First-principles data

With r2SCAN+U, we obtain for TbBiV2W2O12 (space group P2_1) a shear modulus μ of 86 GPa and a Young's modulus E of 220 GPa. Calculations on PtSb2Te5 (space group P-3m1) with r2SCAN+rVV10 yield a shear modulus μ of 22 GPa and a Young's modulus E of 55 GPa. Calculations on LaBi2 (space group P21/c) with r2SCAN+rVV10 yield a shear modulus μ of 28 GPa and a Young's modulus E of 70 GPa. With r2SCAN+U, we obtain for LiCuO2 (space group P21/c) a shear modulus μ of 54 GPa and a Young's modulus E of 138 GPa. Calculations on Sn3S4 (space group Pm-3m) with r2SCAN+rVV10 yield a shear modulus μ of 26 GPa and a Young's modulus E of 70 GPa. With PBEsol, we obtain for AgZn2Al (space group R-3m) a shear modulus μ of 38 GPa and a Young's modulus E of 101 GPa. Calculations on FePt2TaO8 (space group Immm) with r2SCAN+U yield a shear modulus μ of 92 GPa and a Young's modulus E of 246 GPa. Calculations on Li3Ag3PbBr8 (space group R3m) with r2SCAN+rVV10 yield a shear modulus μ of 12 GPa and a Young's modulus E of 33 GPa. Calculations on LuInN2 (space group R-3m) with r2SCAN+rVV10 yield a shear modulus μ of 107 GPa and a Young's modulus E of 270 GPa. With r2SCAN, we obtain for Li2CoGa (space group I-4m2) a shear modulus μ of 38 GPa and a Young's modulus E of 95 GPa. With r2SCAN, we obtain for CrMnSi4 (space group P4/mmm) a shear modulus μ of 167 GPa and a Young's modulus E of 394 GPa. Calculations on Li6BeO4 (space group P4_2/nmc) with r2SCAN yield a shear modulus μ of 85 GPa and a Young's modulus E of 199 GPa. With r2SCAN+rVV10, we obtain for KInBr2 (space group P2_1/m) a shear modulus μ of 4 GPa and a Young's modulus E of 12 GPa. With r2SCAN+rVV10, we obtain for InS (space group R-3m) a shear modulus μ of 17 GPa and a Young's modulus E of 43 GPa. With r2SCAN, we obtain for Mg19Zn8N18 (space group R3m) a shear modulus μ of 78 GPa and a Young's modulus E of 195 GPa. Calculations on TiNb5GeSb (space group Pmm2) with r2SCAN yield a shear modulus μ of 56 GPa and a Young's modulus E of 151 GPa. With r2SCAN, we obtain for Si16C17 (space group P31m) a shear modulus μ of 205 GPa and a Young's modulus E of 474 GPa. Calculations on ScZr2B2N2 (space group R-3m) with r2SCAN yield a shear modulus μ of 196 GPa and a Young's modulus E of 463 GPa. Calculations on LiNbO3-type ZnTiO3 (space group R3c) with r2SCAN yield a shear modulus μ of 79 GPa and a Young's modulus E of 208 GPa. With r2SCAN, we obtain for RbNaMgSb (space group P4/nmm) a shear modulus μ of 9 GPa and a Young's modulus E of 23 GPa. With r2SCAN, we obtain for Li2Zn3GeP4 (space group I-42m) a shear modulus μ of 54 GPa and a Young's modulus E of 130 GPa. Calculations on Ca2TiNbO6 (space group P2_1/c) with r2SCAN+rVV10 yield a shear modulus μ of 100 GPa and a Young's modulus E of 254 GPa. With r2SCAN, we obtain for LiNb8O10 (space group I4_1/amd) a shear modulus μ of 68 GPa and a Young's modulus E of 181 GPa. With r2SCAN, we obtain for Fe3Co4 (space group R-3) a shear modulus μ of 103 GPa and a Young's modulus E of 263 GPa.